First-principles data

OsRbCsF6 (P312), Mössbauer hyperfine parameters of 189Os
functional: r²SCAN
e²qQ for Os: 32.77 mm/s
principal EFG component V_zz at the Os site: 46.0 ×10²¹ V/m²
EFG asymmetry parameter η at the Os site: 0.12

OsPrPO (P4/nmm), Mössbauer hyperfine parameters of 189Os
functional: r²SCAN
e²qQ for Os: 15.59 mm/s
principal EFG component V_zz at the Os site: 21.9 ×10²¹ V/m²
EFG asymmetry parameter η at the Os site: 0.00

OsGdLi4O6 (C2), Mössbauer hyperfine parameters of 189Os
functional: r²SCAN
e²qQ for Os: -1.97 mm/s
principal EFG component V_zz at the Os site: -2.76 ×10²¹ V/m²
EFG asymmetry parameter η at the Os site: 0.88

OsBaNa2O5 (Immm), Mössbauer hyperfine parameters of 189Os
functional: r²SCAN
e²qQ for Os: 3.37 mm/s
principal EFG component V_zz at the Os site: 4.73 ×10²¹ V/m²
EFG asymmetry parameter η at the Os site: 0.06

OsPbF7 (P-1), Mössbauer hyperfine parameters of 189Os
functional: r²SCAN+rVV10
e²qQ for Os: 2.56 mm/s
principal EFG component V_zz at the Os site: 3.59 ×10²¹ V/m²
EFG asymmetry parameter η at the Os site: 0.11

TbOsB4 (Pbam), 189Os Mössbauer spectrum
functional: r²SCAN
e²qQ for Os: 5.06 mm/s
principal EFG component V_zz at the Os site: 7.10 ×10²¹ V/m²
EFG asymmetry parameter η at the Os site: 0.47

OsHo2B6 (Pbam), Mössbauer hyperfine parameters of 189Os
functional: r²SCAN
e²qQ for Os: 4.18 mm/s
principal EFG component V_zz at the Os site: 5.86 ×10²¹ V/m²
EFG asymmetry parameter η at the Os site: 0.94

OsK3N3 (Cmcm), Mössbauer hyperfine parameters of 189Os
functional: r²SCAN
e²qQ for Os: 45.46 mm/s
principal EFG component V_zz at the Os site: 63.8 ×10²¹ V/m²
EFG asymmetry parameter η at the Os site: 0.17